BiCrBPTe6 (P-1) was studied in r2SCAN+rVV10, where its formation energy equals -0.18 eV/atom.